## Mg₃Hg₅S₅Te₃ (P3m1, no. 156)
PBEsol results
formation enthalpy: -0.52 eV atom⁻¹

## In₄Al₂As₃Sb₃ (P3m1, no. 156)
r²SCAN results
formation enthalpy: -0.32 eV atom⁻¹

## Zn₂OS (I4̄2d, no. 122)
rMS-RPBEl results
remark: doubtful: it includes the strain energy of another functional's geometry
formation enthalpy: -0.91 eV atom⁻¹

## Ca2ZrSnN4 (P2/m)
HSE06 results
formation enthalpy: -0.96 eV atom⁻¹

## CGe2Pb3Si2 (Cm)
PET-MAD-S 1.6 (machine-learned potential) results
formation enthalpy: 0.52 eV atom⁻¹

## Ba2Sb2O5 (P21/c)
LDA results
formation enthalpy: -2.41 eV atom⁻¹

## Al₄P₃As (R3̄m, no. 166)
PBEsol results
formation enthalpy: -0.34 eV atom⁻¹

## WRu₃In₂ (P4/mmm, no. 123)
AM05 results
formation enthalpy: 0.06 eV atom⁻¹